Calculated properties

## AgBC4N4 [P-43m]
N12 results
calculated maximum bandgap in the neighbourhood of the Fermi energy: 4.508 eV
calculated HOMO-LUMO energy gap ΔEHL: 4.508 eV

## LiSbO3(11-20) [R-3c], film thickness 10.4 Å
revTPSS results
remark: doubtful: it includes the strain energy of another functional's geometry
surface energy per unit area: 1.53 J/m^2